Computed values

Compound  System  Method  Remark  Energy relative to the monoclinic film [meV per formula unit]
Si:HfO2 in the antipolar Pbca phase, 6.25 cation% Si  clamped to the polar phase's (111) plane at -3% biaxial strain, in its own lowest orientation, one quasi-random Hf30Si2O64 cell  r²SCAN+rVV10  not checked against measurements; the monoclinic phase is strongly distorted  46.4